DFT results

According to DFT (LDA), copper indium aluminum oxide (Cu2InAlO4) [P-3m1] (remark: doubtful: it includes the strain energy of another functional's geometry) has a formation energy from the elements of -1.81 eV/atom.
At the rev-vdW-DF2 level, orthorhombic silver(II) fluoride shows a formation energy from the elements of -1.17 eV/atom. Experiment gives it a formation enthalpy of -365 kJ/mol (α).
According to DFT (r2SCAN), Pb3Ge8Si3 [Cm] (remark: doubtful: it includes the strain energy of another functional's geometry) has a formation energy from the elements of 0.19 eV/atom.
According to DFT-PBE, hafnium tungsten telluride (HfWTe8) [P422] has a formation energy from the elements of -0.24 eV/atom.